crystal & symmetry & system & measured & theory & remark & result \\
\hline
Rb2FeAuCl6 & I4/mmm & - & - & r2SCAN+rVV10 & - & maximum local magnetic moment 3.82 μ_B; saturation magnetization 0.00 T; energy change from FM to the most stable non-FM ordering -145 meV per magnetic atom \\
CaFeOSe & Cmc21, #36 & - & - & r2SCAN linear response, Monte Carlo & - & T_N (linear response) 221 K \\
potassium tetrachlorochromate(II) (K2CrCl4) & Cmce, #64 & - & K2CrCl4 (phase not stated): formation enthalpy -303.6 kcal/mol & PBE & - & heat of formation -1.58 eV atom⁻¹ \\
MnSb2S4 & Pnma & - & - & r2SCAN+rVV10 & - & heat of formation -0.54 eV atom⁻¹ \\
Cd2Fe3O8 & C2, #5 & - & - & r2SCAN & - & density ρ 5.82 g/cm^3; energy above the lowest-energy combination of other phases 8 meV atom⁻¹; cohesive energy 4.36 eV atom⁻¹ \\
Sr2MnPoO6 & Fm-3m & - & - & r2SCAN+U & - & net magnetization 0.00 μB per atom \\
NaMg2PBr2 & P-3m1, #164 & - & - & G0W0@r2SCAN & - & calculated Eg,dir − Eg (G0W0, no excitonic effects) 0.06 eV \\
GdZnI5 & Cc, #9 & - & - & r2SCAN+rVV10 & - & V/N 39.8 Å³ per atom \\
Cs2CaSn4 & Cmcm, #63 & non-spin-polarized & - & r2SCAN & - & calculated band gap Eg 1.31 eV \\
AgIBr & Cmce, #64 & - & - & r2SCAN+rVV10 & - & net magnetization 0.00 μB per atom \\
BaMgAsH & P31m & - & - & G0W0 with the Wannier-Mott model (from r2SCAN) & with the Wannier-Mott model standing in for that equation, estimated for the indirect exciton, with the direct one at 2.85 eV & calculated optical band gap (G0W0-BSE) 2.52 eV \\
NaCl-type potassium bromide & - & - & band gap 7.5 eV, density 2.75 g/cm³ (rocksalt) & HSEsol & - & calculated smallest valence-to-conduction band separation at the same k-point 5.52 eV; density ρ 2.81 g/cm^3; energy above the lowest-energy combination of other phases -294 meV atom⁻¹ \\